DFT results

1. bare TiN(100) versus amorphous SiO2 with 4.1 OH per nm², initial uptake of tricarbonyl(trimethylenemethane)ruthenium after the inhibitor CF3COOH (100 Pa; a full layer wherever it stays), precursor at 10 Pa: transition-state theory on optB88-vdW//r2SCAN+rVV10 (no better than guessing on published processes) (remark: r2SCAN+rVV10 missed its lab check on sticking probabilities; first steps on ideal surfaces, not a film's selectivity; one patch of a glass that a learned potential made; the reference surface relaxed to a lower form; the slab has a lower form; this approach missed its lab check on selectivity; uptake on TiN(100) may be too low) base-10 logarithm of the TiN(100)-to-SiO2 uptake rate ratio at 150 °C -66.0